Simulation summary

Compound & Space group & System & Method & Remark & Total effective activation energy along c for diffusion by vacancy pairs (divacancies) at 300 °C, formation plus migration [eV] \\
\hline
Al₆Re & Cmcm, #63 & off-stoichiometric, +0.2 at.% Re & r2SCAN + dilute-defect thermodynamics & this method missed its lab check on diffusion in compounds; a lower path may exist; may depend on the cell's size & 6.22 \\